DFT results

wurtzite AlN in #186, Mo<sub>Al</sub> center, charge 0, spin 1/2, about Cs symmetry, nucleus: Al with 4 N at 1.88 to 1.89 Å, 3.13 Å from the atom with the most spin, mean of 2 alike; r2SCAN on HSE06 geometries (remark: the ground state is unsure); quadrupole coupling constant C<sub>Q</sub>(²⁷Al) -2.09 MHz; spin-up minus spin-down electron count in the atom's Voronoi cell 0.002 electrons
alpha-Al<sub>2</sub>O<sub>3</sub>, N<sub>O</sub>–Mg<sub>Al</sub> complex, charge +3, spin 1/2, about C1 symmetry, nucleus: Al with 6 O at 1.79 to 2.15 Å, 2.56 Å from the atom with the most spin; HSE06 hybrid DFT; quadrupole coupling constant C<sub>Q</sub>(²⁷Al) 8.34 MHz; η 0.30; spin-up minus spin-down electron count in the atom's Voronoi cell 0.002 electrons; p-orbital spin population in the atom's PAW sphere 0.001 electrons